First-principles data

Calculations on ordered Zn0.5Hg0.5O in C2/c, no. 15 (-4.5% biaxial strain in the (001) plane) with r2SCAN meta-GGA yield a theoretical bandgap of 1.20 eV.
Calculations on ScNbAs in P4/nmm, no. 129 with AM05 yield a theoretical bandgap of 0.00 eV.
Calculations on Sc2Zr2CoNiZn2 in I4mm, no. 107 with HSE06 hybrid DFT yield a theoretical bandgap of 0.00 eV.
With DFT-LDA, we obtain for Al2S2Te in I4_1md, no. 109 a theoretical bandgap of 2.50 eV.
Calculations on ScSbSe3 in P21/m with HLE16 yield a theoretical bandgap of 1.04 eV.
Calculations on Zr6Ga2Al in P-62m, no. 189 with HSE06 hybrid DFT yield a theoretical bandgap of 0.00 eV.
With HSEsol, we obtain for ordered GaP0.8As0.2 in Imm2, no. 44 (on the lattice of Al5P4As) a theoretical bandgap of 2.06 eV. In the lab, unstrained GaP0.8As0.2 (alloy, F-43m) shows a band gap of 2.06 eV (polycrystal, indirect, photovoltaic and luminescence).
Calculations on zincblende magnesium selenide in F-43m, no. 216 with HSE06 hybrid DFT yield a theoretical bandgap of 3.65 eV. Experiment gives it a band gap of 4.05 eV (zinc blende, 300 K).
Calculations on NaLaIn2Cl6 in R3, no. 146 with GW (G₀W₀@r2SCAN) yield a theoretical bandgap of 6.65 eV.
Calculations on InAl2NAs2 in P3m1 (+3% biaxial strain in the (0001) plane) with SCAN0 yield a theoretical bandgap of 1.03 eV.
Calculations on Zr2TeSe6 in C2/m, no. 12 with M06-SX yield a theoretical bandgap of 1.34 eV.
Calculations on ordered K0.5Na0.5InI2 in P2/m, no. 10 with r2SCAN meta-GGA yield a theoretical bandgap of 2.61 eV.
With r2SCAN meta-GGA, we obtain for V2NiSi2 in Immm a theoretical bandgap of 0.00 eV.
Calculations on Rb2LiIrBr6 in P-3m1, no. 164 (on the lattice of Cs2LiIrBr6) with HSE06 hybrid DFT yield a theoretical bandgap of 3.10 eV.
With r2SCAN+D3(BJ)-ATM, we obtain for ZnInAlS4 in I-4 (-3% biaxial strain in the (100) plane) a theoretical bandgap of 2.60 eV.
Calculations on Ga8PAs6Sb in R3m with PBEsol0 yield a theoretical bandgap of 1.04 eV.
Calculations on Hf2N2S in P6_3/mmc, no. 194 with HISS yield a theoretical bandgap of 2.23 eV.
With HSE06 hybrid DFT, we obtain for ordered Cs0.4Li0.6I in C2/m, no. 12 a theoretical bandgap of 5.10 eV.
Calculations on Nb3WMo4 in P4/mmm, no. 123 with HSE06 hybrid DFT yield a theoretical bandgap of 0.00 eV.
Calculations on TiVMoCu in F-43m, no. 216 with SCAN yield a theoretical bandgap of 0.00 eV.
With HSE12s+SOC, we obtain for NiCuIn4 in P4/mmm, no. 123 a theoretical bandgap of 0.00 eV.
With DFT (PBEsol), we obtain for K2GaF5 in P4/mmm a theoretical bandgap of 5.73 eV.
With QSGW, we obtain for Hg3As2BrCl in P1, no. 1 a theoretical bandgap of 1.72 eV.
Calculations on rutile SnO2 in P42/mnm (+1.2% uniaxial strain along [100]) with HSE06 hybrid DFT yield a theoretical bandgap of 2.84 eV. Measurements on SnO2 (P42/mnm) find a band gap of 3.6 eV (n-type).
With r2SCAN meta-GGA, we obtain for MgMo2Pt3 in P4/mmm, no. 123 a theoretical bandgap of 0.00 eV.
Calculations on GeSb2Se4 in R-3m (-2.25% uniaxial strain along [0001], other dimensions held) with HSE06 hybrid DFT yield a theoretical bandgap of 0.24 eV.
Calculations on Ag2NaIrH6 in Fm-3m with HSE06 hybrid DFT yield a theoretical bandgap of 3.96 eV.
With r2SCAN meta-GGA, we obtain for RbAu3Ge in R3m, no. 160 a theoretical bandgap of 0.24 eV.
With DFT-LDA, we obtain for CdS in Pmmn a theoretical bandgap of 0.94 eV. When CdS (wurtzite, P63mc) is measured, the band gap is 2.42 eV (at Γ).
With r2SCAN+rVV10, we obtain for WMoIrCu in Pmmm, no. 47 a theoretical bandgap of 0.00 eV.
With DFT (PBEsol), we obtain for ZrPd2Zn3 in P4mm, no. 99 (on the lattice of TiPd2Zn3) a theoretical bandgap of 0.00 eV.
With HSE06 hybrid DFT, we obtain for MoNi3 in Pmmm, no. 47 (on the lattice of MoPt3) a theoretical bandgap of 0.00 eV.